Computed values

KTlO2 (potassium thallium oxide) in No. 166, O-site Cl (Cl_{O}) by r2SCAN with HSE06 band edges (remark: further charges may be stable) → transition level above valence band (+1/0) 2.05 eV
Pd-Cu-Ga compound Pd14CuGa in No. 38 by r2SCAN+SOC → magnetic anisotropy energy 0.024 meV per magnetic atom